Compound, Space group, Case, Method, Remark, "Log10 of the equilibrium pairing constant (the pairs' concentration over the product of the lone atoms', all per host atom, in dilute solution at 100 °C)", "Log10 of the equilibrium pairing constant (the pairs' concentration over the product of the lone atoms', all per host atom, in dilute solution at 400 °C)"
Mo, Im-3m, "Cu-C pair (Cu on Mo's site and interstitial C), 108-site supercell", PBEsol on rescaled r²SCAN geometries, "not checked against measurements; the interaction reaches far, so further shells and periodic images may matter; only an order of magnitude, with no vibrational entropy", 11.2, 6.3
Rh (rhodium metal), Fm-3m, "Ti_Rh-H_i pair, supercell, N_sites = 108", RPBE on rescaled r²SCAN geometries, "not checked against measurements; only an order of magnitude, with no vibrational entropy", 1.9, 1.8